First-principles data

Formula	Space group	System	Method	Strain normal to the (0001) plane [%]
TiAs2S6	R3, rhombohedral	biaxially strained by -1.5% in the (0001) plane	HSE06+D3	0.187
ordered Cd0.2Zn0.8Te	P3m1, trigonal	biaxially strained by -2% in the (0001) plane	r2SCAN	1.118
SiGe	R-3m	+0.75% biaxial strain in the (0001) plane	r2SCAN	-0.264
ordered GaTe0.5Se0.5	R3m, rhombohedral	biaxially strained by -1.5% in the (0001) plane	HSE06+D3	1.601
HgGeS	P3m1	+1.2% biaxial strain in the (0001) plane	r²SCAN+rVV10	-1.287
Hf2TiSe6	R-3	-1.5% biaxial strain in the (0001) plane	r²SCAN+D3(BJ)	0.677
BaCN2 (barium cyanamide)	R-3m, rhombohedral	biaxially strained by +0.5% in the (0001) plane	HSE06	-0.395
GaAl3BAs5	R3m, rhombohedral	biaxially strained by -0.75% in the (0001) plane	HSE06	0.341
BeCd2ZnTe4	R3m, rhombohedral	biaxially strained by +3% in the (0001) plane	HSE06	-1.830
Al5PBi2Sb2	R3m, rhombohedral	biaxially strained by +1.6% in the (0001) plane	r2SCAN	-0.775
Sn3Pb3Si2	P3m1, trigonal	biaxially strained by +1% in the (0001) plane	r2SCAN	-0.568
ordered In0.75Al0.25As	P3m1, trigonal	biaxially strained by +0.75% in the (0001) plane	HSE06	-0.370
GaAl5N5P	P3m1, trigonal	biaxially strained by +3% in the (0001) plane	PBEsol	-2.299
TiMo3S2Se6	P3m1, trigonal	biaxially strained by -4.5% in the (0001) plane	r²SCAN+D3(BJ)	2.026
HfZr2S2Se4	P3m1, trigonal	biaxially strained by -0.75% in the (0001) plane	r²SCAN+D3(BJ)	0.332
ordered Ge0.25Si0.75	R3m, rhombohedral	biaxially strained by -0.8% in the (0001) plane	r2SCAN	0.305
CaZn3SeTe3	R3m	-1.6% biaxial strain in the (0001) plane	r2SCAN	1.062
SnS2	R-3m	+0.8% biaxial strain in the (0001) plane	r²SCAN+D3(BJ)	-0.611
AgAlSe2	P3m1	-1% biaxial strain in the (0001) plane	r2SCAN	0.542
Ga2AlP2As	P3m1, trigonal	biaxially strained by +2.4% in the (0001) plane	r2SCAN	-1.016
InGa2P3	P3m1	-0.8% biaxial strain in the (0001) plane	r2SCAN	0.341
VSnS2Se2	P-3m1	-2% biaxial strain in the (0001) plane	rVV10	1.759
Zr2SnPtSe8	P3m1, trigonal	biaxially strained by +2% in the (0001) plane	r²SCAN+D3(BJ)	-1.713
HgZnSSe	R3m, rhombohedral	biaxially strained by -1% in the (0001) plane	r2SCAN	0.763